First-principles data

Formula, Symmetry, Theory, Result
Zn4P2IBr, No. 82, PBEsol, elastic constant C33 71.40 GPa; elastic constant C44 24.61 GPa; Poisson's ratio (Hill average) 0.319; longitudinal speed of sound in a polycrystal 3.952 km/s; transverse speed of sound in a polycrystal 2.038 km/s; elastic Debye temperature 235.6 K
Pb5SnTe6, No. 164, PBEsol, elastic constant C33 65.77 GPa; elastic constant C44 46.13 GPa; Poisson's ratio (Hill average) 0.244; longitudinal speed of sound in a polycrystal 3.198 km/s; transverse speed of sound in a polycrystal 1.860 km/s; elastic Debye temperature 191.4 K
BaRh2Zn3, No. 191, PBEsol, elastic constant C33 184.8 GPa; elastic constant C44 58.67 GPa; Poisson's ratio (Hill average) 0.328; longitudinal speed of sound in a polycrystal 4.231 km/s; transverse speed of sound in a polycrystal 2.139 km/s; elastic Debye temperature 270.8 K
La5YIn2N2, No. 139, PBEsol, elastic constant C33 142.2 GPa; elastic constant C44 46.78 GPa; Poisson's ratio (Hill average) 0.238; longitudinal speed of sound in a polycrystal 4.484 km/s; transverse speed of sound in a polycrystal 2.629 km/s; elastic Debye temperature 295.7 K
ordered InP0.75As0.25, No. 166, PBEsol, elastic constant C33 114.1 GPa; elastic constant C44 48.81 GPa; Poisson's ratio (Hill average) 0.306; longitudinal speed of sound in a polycrystal 4.549 km/s; transverse speed of sound in a polycrystal 2.405 km/s; elastic Debye temperature 290.7 K
NaLiS, No. 131, PBEsol, elastic constant C33 65.58 GPa; elastic constant C44 7.35 GPa; Poisson's ratio (Hill average) 0.321; longitudinal speed of sound in a polycrystal 5.554 km/s; transverse speed of sound in a polycrystal 2.851 km/s; elastic Debye temperature 352.7 K
ScGa3Al2N6, No. 115, PBEsol, elastic constant C33 253.4 GPa; elastic constant C44 85.00 GPa; Poisson's ratio (Hill average) 0.313; longitudinal speed of sound in a polycrystal 7.811 km/s; transverse speed of sound in a polycrystal 4.079 km/s; elastic Debye temperature 601.6 K
YTiAl, No. 129, PBEsol, "elastic constant C33 103.0 GPa; elastic constant C44 29.03 GPa; Drude plasma energy (mean over directions) 2.453 eV; Drude plasma energy (in the basal plane) 2.491 eV; Drude plasma energy (along c) 2.377 eV; resistivity times mean free path, ρλ (mean over directions) 17.42 10⁻¹⁶ Ω m²"
Pt5Pd3, No. 166, PBEsol, elastic constant C33 371.5 GPa; elastic constant C44 56.96 GPa; Poisson's ratio (Hill average) 0.376; longitudinal speed of sound in a polycrystal 4.404 km/s; transverse speed of sound in a polycrystal 1.962 km/s; elastic Debye temperature 268.4 K
MoPt6Zn, No. 123, PBEsol, elastic constant C33 362.1 GPa; elastic constant C44 124.9 GPa; Poisson's ratio (Hill average) 0.325; longitudinal speed of sound in a polycrystal 4.667 km/s; transverse speed of sound in a polycrystal 2.377 km/s; elastic Debye temperature 323.2 K
CaNiZnAl2, No. 107, PBEsol, elastic constant C33 114.0 GPa; elastic constant C44 39.89 GPa; Poisson's ratio (Hill average) 0.318; longitudinal speed of sound in a polycrystal 5.398 km/s; transverse speed of sound in a polycrystal 2.790 km/s; elastic Debye temperature 357.3 K
Y4AgAl3, No. 139, PBEsol, elastic constant C33 87.75 GPa; elastic constant C44 60.80 GPa; Poisson's ratio (Hill average) 0.289; longitudinal speed of sound in a polycrystal 4.849 km/s; transverse speed of sound in a polycrystal 2.639 km/s; elastic Debye temperature 308.3 K
Hf3S4Te2, No. 156, rVV10, elastic constant C33 41.37 GPa; elastic constant C44 9.79 GPa; Poisson's ratio (Hill average) 0.245
BeCdZn2S4, No. 121, B3LYP+SOC, elastic constant C33 94.07 GPa; elastic constant C44 47.82 GPa; Poisson's ratio (Hill average) 0.279; longitudinal speed of sound in a polycrystal 5.489 km/s; transverse speed of sound in a polycrystal 3.039 km/s; elastic Debye temperature 370.0 K
Li4OI2, No. 139, PBEsol, elastic constant C33 21.97 GPa; elastic constant C44 17.18 GPa; Poisson's ratio (Hill average) 0.208; longitudinal speed of sound in a polycrystal 3.461 km/s; transverse speed of sound in a polycrystal 2.103 km/s; elastic Debye temperature 264.6 K
Si3Ge2Sn, No. 119, vdW-DF3-opt2, elastic constant C33 116.5 GPa; elastic constant C44 55.39 GPa; Poisson's ratio (Hill average) 0.228; Vickers hardness (empirical estimate) 7.012 GPa; longitudinal speed of sound in a polycrystal 5.648 km/s; transverse speed of sound in a polycrystal 3.351 km/s
MoNiGa, No. 189, PBEsol, elastic constant C33 269.3 GPa; elastic constant C44 71.03 GPa; Poisson's ratio (Hill average) 0.378; longitudinal speed of sound in a polycrystal 5.521 km/s; transverse speed of sound in a polycrystal 2.444 km/s; elastic Debye temperature 347.9 K
Ru3IrNi2, No. 156, PBEsol, elastic constant C33 511.9 GPa; elastic constant C44 110.8 GPa; Poisson's ratio (Hill average) 0.304; longitudinal speed of sound in a polycrystal 6.028 km/s; transverse speed of sound in a polycrystal 3.201 km/s; elastic Debye temperature 457.1 K
Mg3Au2Ag, No. 123, PBEsol, "elastic constant C33 103.0 GPa; elastic constant C44 58.13 GPa; Drude plasma energy (mean over directions) 8.000 eV; Drude plasma energy (in the basal plane) 8.113 eV; Drude plasma energy (along c) 7.769 eV; resistivity times mean free path, ρλ (mean over directions) 9.772 10⁻¹⁶ Ω m²"
HfMoS3Te, No. 156, rev-vdW-DF2, elastic constant C33 60.30 GPa; elastic constant C44 10.34 GPa; Poisson's ratio (Hill average) 0.363
Zr4GeC2P, No. 187, PBEsol, elastic constant C33 294.1 GPa; elastic constant C44 128.9 GPa; Poisson's ratio (Hill average) 0.236; longitudinal speed of sound in a polycrystal 6.891 km/s; transverse speed of sound in a polycrystal 4.051 km/s; elastic Debye temperature 533.0 K
lithium rubidium molybdate, No. 82, PBEsol, elastic constant C33 23.49 GPa; elastic constant C44 7.17 GPa; Poisson's ratio (Hill average) 0.281; longitudinal speed of sound in a polycrystal 3.288 km/s; transverse speed of sound in a polycrystal 1.814 km/s; elastic Debye temperature 228.0 K
TiRhAl6, No. 123, HSE06, elastic constant C33 197.1 GPa; elastic constant C44 94.62 GPa; Poisson's ratio (Hill average) 0.256; longitudinal speed of sound in a polycrystal 7.288 km/s; transverse speed of sound in a polycrystal 4.175 km/s; elastic Debye temperature 560.9 K
ZrNbP, No. 139, PBEsol, elastic constant C33 350.1 GPa; elastic constant C44 85.37 GPa; Poisson's ratio (Hill average) 0.322
Pb2CuO4, No. 139, PBEsol, elastic constant C33 233.1 GPa; elastic constant C44 39.04 GPa; Poisson's ratio (Hill average) 0.336; longitudinal speed of sound in a polycrystal 4.477 km/s; transverse speed of sound in a polycrystal 2.226 km/s; elastic Debye temperature 317.7 K
K3Ta2BiO9, P-3m1, HISS, elastic constant C33 337.3 GPa; elastic constant C44 151.0 GPa; Poisson's ratio (Hill average) 0.237; longitudinal speed of sound in a polycrystal 7.201 km/s; transverse speed of sound in a polycrystal 4.230 km/s; elastic Debye temperature 595.3 K
Hf2Mn3Ga, No. 166, PBEsol, elastic constant C33 311.7 GPa; elastic constant C44 88.91 GPa; Poisson's ratio (Hill average) 0.312; longitudinal speed of sound in a polycrystal 5.188 km/s; transverse speed of sound in a polycrystal 2.711 km/s; elastic Debye temperature 374.2 K
Nb4InC2Te, No. 187, PBEsol, elastic constant C33 285.7 GPa; elastic constant C44 89.03 GPa; Poisson's ratio (Hill average) 0.281; longitudinal speed of sound in a polycrystal 5.889 km/s; transverse speed of sound in a polycrystal 3.250 km/s; elastic Debye temperature 431.5 K
CaRhP, No. 194, PBEsol, "elastic constant C33 98.94 GPa; elastic constant C44 31.40 GPa; Drude plasma energy (mean over directions) 5.613 eV; Drude plasma energy (in the basal plane) 6.638 eV; Drude plasma energy (along c) 2.524 eV; resistivity times mean free path, ρλ (mean over directions) 10.46 10⁻¹⁶ Ω m²"
CaInFeF6, No. 149, PBEsol, elastic constant C33 23.00 GPa; elastic constant C44 9.96 GPa; largest spin moment on one atom 4.011 μB; Poisson's ratio (Hill average) 0.341; longitudinal speed of sound in a polycrystal 3.469 km/s; transverse speed of sound in a polycrystal 1.702 km/s
YAgZnAl2, No. 107, HSE06, elastic constant C33 112.2 GPa; elastic constant C44 50.56 GPa; Poisson's ratio (Hill average) 0.308; longitudinal speed of sound in a polycrystal 4.981 km/s; transverse speed of sound in a polycrystal 2.622 km/s; elastic Debye temperature 325.4 K
V3Pd2, I4/mmm, PBEsol, elastic constant C33 246.1 GPa; elastic constant C44 76.82 GPa; Poisson's ratio (Hill average) 0.363; longitudinal speed of sound in a polycrystal 5.613 km/s; transverse speed of sound in a polycrystal 2.606 km/s; elastic Debye temperature 366.1 K